{"formula": "bare Ru(0001)", "case": "reaction [C4H10O3P]H* + HfCl4 → [C4H10O3P]HfCl3* + HCl at a full inhibitor layer of butylphosphonic acid (bound by BuPO3H2 → PC4H10O3* + ½ H2; 5.7 per nm²), 1.57 nm² cell", "xc": "optB88-vdW//r2SCAN+rVV10", "remark": "not checked against measurements; a chelated product may be lower; the reference layer relaxed to a lower form; the separated products may be too high", "energy of the separated products relative to the separated reactants [eV]": 1.48}
{"formula": "elementary step CHNC* + * → CH* + CN* on Mo(111)", "xc": "RPBE//rev-vdW-DF2", "remark": "not checked against measurements", "ΔEr (each adsorbed species calculated separately) [eV]": -0.73}